DFT results

With r²SCAN, static, by perturbation theory, we obtain for rhombohedral AlBiO3 (space group R3c) a powder d_eff in the static limit of 9.97 pm/V and a zero-frequency NLO coefficient d for co-polarized fields, maximized over direction of 14.09 pm/V.
Calculations on monoclinic rubidium thiocyanate (space group Cm) with r²SCAN, static, by perturbation theory yield a powder d_eff in the static limit of 1.81 pm/V and a zero-frequency NLO coefficient d for co-polarized fields, maximized over direction of 4.26 pm/V.